Computed values

## orthorhombic YNbN2 (100) in Pnma, 5.6 Å slab
HSE results
remark: doubtful: this k-mesh is coarse for a metal
ionization potential (IP): 3.77 eV